Simulation summary

Compound & System & Method & Remark & Net Si growth per cycle (100 °C) [atoms/nm²] & Net Ti growth per cycle (100 °C) [atoms/nm²] & Net Si growth per cycle (300 °C) [atoms/nm²] & Net Ti growth per cycle (300 °C) [atoms/nm²] & Net Si growth per cycle (400 °C) [atoms/nm²] & Net Ti growth per cycle (400 °C) [atoms/nm²] \\
\hline
thermal ALD of TiSi$_2$ on the Si-terminated (021) surface of C49-phase TiSi$_2$ (axes a < c < b), TiF$_4$ then SiCl$_4$ then H$_2$ & doses: 10 Pa for 2 s then 100 Pa for 10 s then 100 Pa for 10 s, with 5 s purges & a mean-field microkinetic model on rev-vdW-DF2 (worse than guessing on published processes) & this model missed its lab check; some by-products' volatility is assumed; no growth of TiSi2; that may be false, as this functional puts deposition too far uphill & 0.00 & 0.00 & -0.016 & -0.0081 & -0.18 & -0.088 \\